DFT results

We ran HSE06 hybrid DFT on YScIn$_2$N$_4$ (P4/mmm, no. 123) (ε$_{biax}$ = +1.2% in the (001) plane) and found that its computed band gap is 0.8 eV.

We ran HSE06+D3(BJ) on alpha-SeO$_2$ (sheared by +2.25% between the [110] and [001] axes) and found that its computed smallest direct gap is 5.451 eV, its energy relative to the unstrained cell is 0.204 meV/atom and its shear stress is 0.202 GPa.